First-principles data

With transition-state theory on r2SCAN+rVV10, we obtain for a single Sb adatom at a close-packed step of Mo(110) (remark: this method missed its lab check on barriers; the slab's magnetism may be an artefact) a rate per path of hopping along the step's foot (25 °C) of 1900 s⁻¹, a rate per path of hopping along the step's foot (100 °C) of 120000 s⁻¹, a rate per path of hopping along the step's foot (250 °C) of 1.4e+07 s⁻¹ and a rate per path of hopping along the step's foot (400 °C) of 1.9e+08 s⁻¹. Calculations on an O self-interstitial in quartz (silica) in #154 (net spin 0 μB at charge 0 and 1 μB at charge -1) with DD-r2SCAN (remark: a lower electronic state was found; one vibration describes it poorly; from an extrapolated curve; such values missed their lab check) yield a Huang Rhys factor (charge -1, from the geometry of charge 0) of 120. With HSE06 (partly with r2SCAN force constants) + T-matrix and Boltzmann transport, we obtain for a substitutional Rh atom in cubic diamond (carbon) (charge +1, no free-carrier scattering, 1e20 defects/cm³) (remark: the same calculation in r2SCAN missed its lab check on dopants that give free carriers; from a small supercell, whose images affect the defect strongly) a lattice thermal conductivity at 200 K of 804 W/(m K), a lattice thermal conductivity at 400 K of 553 W/(m K) and a lattice thermal conductivity at 600 K of 487 W/(m K). Calculations on cymene adsorbed on Ru(0001) (cymene: p-cymene) with detailed balance with unit sticking on r2SCAN+rVV10//rev-vdW-DF2 (remark: the same calculation in rev-vdW-DF2 missed its lab check on binding energies) yield a log10 of the desorption rate constant in s⁻¹ (200 °C) of -15.5, a log10 of the desorption rate constant in s⁻¹ (300 °C) of -9.4 and a log10 of the desorption rate constant in s⁻¹ (400 °C) of -5.1. Calculations on a free-standing (011) film of 8 cation layers cut from monoclinic (P21/c) ZrO2 (with 1 × (O added as a peroxide) on each face per 38 Å² cell) with r2SCAN+rVV10 (remark: not checked against measurements; the k-mesh can miss a band edge) yield an electron affinity (from the bulk band edge, mean of both faces) of 3.10 eV. With r2SCAN + a Boltzmann size-effect model, we obtain for ε-dititanium nitride in #136 ((100) top surface, current in that plane and perpendicular to [001], single crystal with fully diffuse surfaces) (remark: not checked against measurements; its bulk resistivity comes from a calculation that missed its lab check) a thin-film resistivity at 295 K (5 nm thick) of 53.7 μΩ cm, a thin-film resistivity at 295 K (10 nm thick) of 45.5 μΩ cm and a thin-film resistivity at 295 K (20 nm thick) of 41.3 μΩ cm. With r2SCAN, we obtain for Hf on Ga's site in β-Ga2O3 in C2/m (charge +1, on the Ga site with 6 O at 1.94 to 2.07 Å) (remark: such values missed their lab check) an initial-state O 1s binding-energy shift from the perfect crystal (mean over 3 atoms 2.0 Å from the defect's centre) of 0.65 eV, an initial-state O 1s binding-energy shift from the perfect crystal (one atom 2.1 Å from the defect's centre, the lower in value of 2 sorts there) of 0.38 eV, an initial-state O 1s binding-energy shift from the perfect crystal (mean over 2 atoms 2.1 Å from the defect's centre, the higher in value of 2 sorts there) of 0.44 eV and an initial-state O 1s binding-energy shift from the perfect crystal (one atom 3.3 Å from the defect's centre) of 0.50 eV. With scalar-relativistic r2SCAN, we obtain for the isolated neutral Rh–La diatomic system (lowest electronic state found, spin-unrestricted) an expectation value of S² (1.4 Å apart) of 0.04, an expectation value of S² (1.5 Å apart) of 0.17, an expectation value of S² (1.6 Å apart) of 0.24, an expectation value of S² (1.8 Å apart) of 0.24 and an expectation value of S² (2 Å apart) of 0.11. With r2SCAN+rVV10 + harmonic transition-state theory on rescaled rev-vdW-DF2 geometries and vibrations, we obtain for outward diffusion of H at the Al/Rh-terminated RhAl(110) surface (the most weakly bound atom of an adsorbed layer of 10.6 H atoms/nm² (8 per cell), with the others left on the surface, from its most stable site up to 2.15 Å deep to that on the surface, no tunneling) (remark: not checked against measurements; rough, as the saddle is mainly a motion of other atoms) a log10 of the rate constant in s⁻¹ (200 °C) of 13.0, a log10 of the rate constant in s⁻¹ (300 °C) of 13.1 and a log10 of the rate constant in s⁻¹ (400 °C) of 13.1. With a collision-limit estimate on r2SCAN-D4//PBE0-D3(BJ), we obtain for the gas-phase reaction PbEt3 → PbEt2 + Et (remark: not checked against measurements) a log10 of an upper bound on the high-pressure rate constant in s⁻¹ (200 °C) of 9.9, a log10 of an upper bound on the high-pressure rate constant in s⁻¹ (300 °C) of 11.6 and a log10 of an upper bound on the high-pressure rate constant in s⁻¹ (400 °C) of 12.7. Calculations on free-standing monolayer 1H-MoS₂ with three empty S columns encircling one ring and one adsorbed Cu atom (where it lands) with r2SCAN+rVV10 (remark: this method missed its lab check) yield a distance from the sheet's mid-plane of 1.81 Å. Calculations on the initial uptake of MoO2Cl2 with no inhibitor on bare Mo(110) versus 4H-SiC(0001), with one H on each top Si atom (precursor at 10 Pa) with transition-state theory on optB88-vdW//r2SCAN+rVV10 (no better than guessing on published processes) (remark: r2SCAN+rVV10 missed its lab check on sticking probabilities; first steps on ideal surfaces, not a film's selectivity; this approach missed its lab check on selectivity; uptake on Mo(110) may be too high) yield a log10 of the uptake rate on Mo(110) over that on H-terminated SiC (250 °C) of 12.9. Calculations on polar Pca2₁ orthorhombic HfO₂ ((001) film at +3% biaxial strain, uniform polarization reversal with the polar and spacer layers swapping roles) with HSE06 on r2SCAN+rVV10 geometries yield a computed band gap (at the transition state) of 6.80 eV. With B2GP-PLYP-D3(BJ)//ωB97X-D3(BJ), we obtain for gaseous PbH4 (name: lead tetrahydride) (remark: not checked against measurements) a vertical ionization energy of 10.97 eV and an adiabatic ionization energy (the cation is in loosely held pieces) of 8.18 eV. With r2SCAN ΔSCF on r2SCAN+rVV10 geometries, we obtain for a C atom (bonded to 3 H and N; one of 6 alike) of gaseous tris(dimethylamino)phosphine (P(NMe2)3) (isolated molecule) a core-level C 1s binding energy (from the vacuum level, calibrated to one measured line) of 291.01 eV, a core-level C 1s binding-energy shift (relative to C bonded to 4 H in gaseous CH4) of 0.17 eV, an initial-state part of the C 1s shift (relative to C bonded to 4 H in gaseous CH4) of 1.04 eV and a final-state (screening) part of the C 1s shift (relative to C bonded to 4 H in gaseous CH4) of -0.87 eV. Calculations on the gas-phase oxidative addition Ru(Me-amd)2(CO) + NH3 → RuH(Me-amd)2(NH2)(CO) (Me-amd: N,N'-dimethylacetamidinate) with ωB97X-D3(BJ) (remark: a species has a lower, rearranged form) yield a N-H distance (broken bond, in the product) of 3.36 Å, a N-H Mayer bond order (broken bond, in the product) of 0.00, a Ru-N distance (new bond in the product) of 2.02 Å, a Ru-N Mayer bond order (new bond in the product) of 0.96, a Ru-H distance (new bond in the product) of 1.55 Å and a Ru-H Mayer bond order (new bond in the product) of 0.85. With PBEsol on rescaled r2SCAN geometries, we obtain for the Si-P complex formed by replacing two Cu atoms with one Si and one P in copper (Cu) in #225 (108-site supercell) (remark: the same calculation in r2SCAN missed its lab check on indium's pairs in Cu and Ag) a binding energy (of the most stable configuration found, positive if they attract) of -0.019 eV. Calculations on a vacuum-separated Hf₀.₅Zr₀.₅O₂ (100) slab containing 6 cation layers and constructed from the monoclinic structure (space group P21/c) (Hf and Zr in alternate planes, with 1 × (O added as a peroxide) on each face per 27 Å² cell) with one-shot HSE06 on r2SCAN+rVV10 orbitals and geometries (remark: not checked against measurements; the k-mesh can miss a band edge) yield an electron affinity (from the bulk band edge, face with the higher vacuum level) of 4.16 eV and an electron affinity (from the bulk band edge, face with the lower vacuum level) of 3.23 eV. Calculations on a neutral As atom on Si's site in H-covered Si(001)-2×1, strained by +3.0% in its plane (2.51 nm² cell) with RPBE//r2SCAN+rVV10 (remark: r2SCAN+rVV10 missed its lab check) yield a segregation energy from the ninth atomic layer to the sixth atomic layer (negative if favourable) of -0.01 eV and a segregation energy from the ninth atomic layer to the top atomic layer, with that site's H gone to the gas as ½ H2 (negative if favourable) of -0.91 eV. With r2SCAN+rVV10, we obtain for the reaction SiH2* → SiH* + H* (decomposition of an adsorbed fragment; the group's H moves to a surface Si atom that is bonded to its site) bridging neighbouring atoms of two dimers in one row (Si and Si) on otherwise pristine Si(001)-2×1 surface except for one P atom located just underneath the site (2.36 nm² cell) a zero-point correction to the activation barrier of -0.05 eV and a zero-point correction to the reaction energy of -0.02 eV. Calculations on the aqueous cleavage of the Si-O bond of Si(OSiH3)2(CH3)-OSiH3 (a cluster model of a low-k organosilicate) by HO2⁻ (keeping its O-O bond) (3 further explicit waters, etchant at 1 mol/L, associative path) with ωB97M-V/SMD//B3LYP-D4 (remark: this method missed its lab check) yield a Gibbs energy barrier at 25 °C (largest rise from the reactants or any minimum reached first) of 57.6 kJ/mol, a log10 of the Eyring rate per bond in s⁻¹ (25 °C, 1 mol/L of etchant) of 2.7 and a log10 of the second-order Eyring rate constant per bond in L mol⁻¹ s⁻¹ (25 °C, dilute limit) of 2.7. Calculations on CH₃CCHCCH₃ adsorbed on θ-CuAl₂(001) with Al termination with optB88-vdW//rev-vdW-DF2 (remark: the same calculation in rev-vdW-DF2 missed its lab check) yield a formation energy (against CH4(g) and H2(g)) of 4.06 eV. With HSE06 + Boltzmann transport with a constant mean free path, we obtain for YMgPd in #189 (r2SCAN structure) (remark: the same calculation in r2SCAN missed its lab check; the mean Hall coefficient's sign depends on the scattering that is assumed; so anisotropic that a polycrystal's value can lie far from the mean) an apparent carrier density from the size of the mean Hall coefficient at 295 K of 20.0 ×10²² cm⁻³ and a Hall mobility at 295 K per nm of mean free path of 0.184 cm²/(V s). With HSE06 on r2SCAN geometries (VASP), we obtain for Si substituting for Ge at the I3-type (T2) stacking fault on the (0001) plane of germanium (Ge) in #194 (charge 0, relative to its site in the bulk) (remark: not checked against measurements) a site energy (1.2 Å from the fault's middle, in hexagonal stacking) of 0.007 eV and a site energy (2.1 Å from the fault's middle, in cubic stacking) of -0.010 eV. With PBEsol on r2SCAN+rVV10 geometries, we obtain for a TiO₂/ZrO₂ superlattice (rutile phase, (001) stacking) (3 and 3 cation planes in turn, stress-free, space group Amm2, the ideal rutile cell's axes a ≤ b) (remark: not checked against measurements) a mean Born effective charge of Ti along a of 5.92 e, a mean Born effective charge of Ti along b of 5.92 e, a mean Born effective charge of Ti along c of 6.34 e, a mean Born effective charge of Zr along a of 5.59 e, a mean Born effective charge of Zr along b of 5.59 e and a mean Born effective charge of Zr along c of 7.40 e. Calculations on an O atom (bonded to 1 Ga and 2 Zn; 3.60 Å from the defect) at interstitial H (charge +1; as a hydroxyl; nearest metals Ga at 2.5 Å, Ga at 2.6 Å, Ga at 2.7 Å, In at 2.8 Å and Zn at 2.8 Å) in a-InGaZnO₄ obtained at a quenching rate of 270 K ps⁻¹ with HSE06 on r2SCAN geometries (remark: such values missed their lab check; a learned potential made the glass) yield a quadrupole coupling C_Q of ¹⁷O of 4.11 MHz. With ωB97M-V//r2SCAN+rVV10, we obtain for the ligand transfer O* + SiF4 → O-SiF3* + F*, which hands F to a top Al atom (originally bonded to 3 O) on bare (0001) surface of α-Al₂O₃ (1.37 nm² cell) (remark: not checked against measurements; the saddle may be that of another motion) an activation barrier (from the adsorbed state) of 0.42 eV, a transition-state energy (relative to the separated reactants) of -1.84 eV and a reverse barrier of 1.42 eV. Calculations on Cu on Si's site in CoSi2 in Fm-3m with r2SCAN yield a relaxation volume (192-site supercell) of 1.5 Å³, a distance from the defect atom to the nearest Co atom of 2.32 Å and a Bader charge of the Cu defect atom of 0.09 e. With ωB97M-V//ωB97X-D3(BJ), we obtain for the formation of O⁺ and WS₂ by cleavage of the rearranged molecular ion WOS₂⁺ in the gas phase (remark: not checked against measurements; a ground state's spin is unsure) a dissociation energy at 0 K of 11.03 eV. With r2SCAN-D4/SMD//B3LYP-D4, we obtain for F⁻ attack on a Ti(OH)₂F-OTi(OH)₃ cluster representing TiO₂ with Ti–O bond rupture in aqueous medium (3 further explicit waters, etchant at 1 mol/L, a path on which the metal first binds the new group) (remark: this method missed its lab check; the change with temperature is unreliable; the metal has fewer neighbors than in many solids, so may react far more easily than its film; the metal may hold too few waters; ωB97M-V's barriers on metals are below measured ones; forms with a further bridge, which can be much lower, were left out) a log10 of the Eyring rate per bond in s⁻¹ (80 °C, 1 mol/L of etchant) of 6.6. With DD-PBE0 on HSE06 geometries, we obtain for O in an interstitial position adjacent to a C-for-N substitution in β-silicon nitride (charge 0, spin 1/2, on the N site with 3 Si at a mean 1.74 Å, about Cs symmetry, nucleus: Si with 3 N at 1.71 to 1.74 Å and 1 C at 1.85 Å, 2.4 Å from the atom with the most spin) (remark: the isotropic part lacks core polarization) an isotropic ²⁹Si hyperfine coupling a of 5.69 MHz and an axial ²⁹Si hyperfine coupling b (A∥ = a + 2b) of 0.72 MHz. Calculations on the reaction Ti(CH3)CpCl2* + H* → TiCpCl2* + CH4* on Al-terminated γ-TiAl(110) with harmonic transition-state theory on rev-vdW-DF2 (remark: this method missed its lab check on barriers; the barrier may be far too high, as the path may not begin at the reactant's lowest pose) yield a log10 of the forward rate constant in s⁻¹ (200 °C, per site at unit coverages) of -2.9, a log10 of the forward rate constant in s⁻¹ (300 °C, per site at unit coverages) of -0.1, a log10 of the forward rate constant in s⁻¹ (400 °C, per site at unit coverages) of 2.0 and a log10 of the backward rate constant in s⁻¹ (300 °C, per site at unit coverages) of -8.0.